Simulation summary

Compound; Symmetry; System; measured; Functional; Remark; Specific surface energy [J m-2]
ordered NbAs₁.₅P₀.₅; C2/m; (100)-oriented surface, 13.8 Å thick layer; -; MACE-MPA-0 (machine-learned potential); -; 0.94
ordered Ga₀.₅Al₀.₅N; Cm; (010)-oriented surface, 6.3 Å thick layer; -; PBEsol; -; 2.12
Al1 As2 Ga2 N1; Imm2; (010)-oriented surface, 3.8 Å thick layer; -; MACE-MPA-0 (machine-learned potential); -; 0.44
ZrO2; P42/nmc; (100) surface, 7.2 Å film; ZrO2 (tetragonal, P42/nmc): mean surface energy 0.9 J/m² (powder, nanostructure, surface enthalpy, nanocrystalline, area from XRD crystallite size, oxide melt solution calorimetry); PBE; doubtful: it includes the strain energy of another functional's geometry; 1.19
delta′-NbN; P6₃/mmc; (101̄0)-oriented surface, 7.7 Å thick layer; -; PBEsol; -; 2.54
ordered NiSi₀.₅Ge₀.₅; Pmc2₁; (010)-oriented surface, 5.7 Å thick layer; -; PBE; -; 1.84
Cu3Au-type Ni₃Mn; -; (111)-oriented surface, 8.1 Å thick layer; -; PBEsol; -; 2.41
FeB-type TiSi; Pnma; (100) surface, 6.5 Å film; -; PET-OMAD-S (machine-learned potential); -; 2.50
Ga3 Ni2; P3̄m1; (0001)-oriented surface, 14.8 Å thick layer; -; r2SCAN; doubtful: it includes the strain energy of another functional's geometry; 1.63
Au2 P2 Pb1; Cmcm; (110)-oriented surface, 6.4 Å thick layer; -; PBE; -; 0.36
C40 NbSi₂; -; (0001)-oriented surface, 4.4 Å thick layer; -; PBE; doubtful: it includes the strain energy of another functional's geometry; 2.19
HfO2; P42/nmc; (100) surface, 19.7 Å film; -; PET-MAD-S 1.6+D3(BJ) (machine-learned potential); -; 1.71
Al1 N1; -; (101̄0)-oriented surface, 13.6 Å thick layer; -; r2SCAN; -; 2.42
CrAlB3; Cm; (010) surface, 8.8 Å film; -; LDA; doubtful: it includes the strain energy of another functional's geometry; 2.87
Ga4 Sr1; I4/mmm; (100)-oriented surface, 6.6 Å thick layer; -; PBE; doubtful: it includes the strain energy of another functional's geometry; 0.60
Al2 C1 S1; R3m; (112̄0)-oriented surface, 5.1 Å thick layer; -; PBEsol; -; 0.97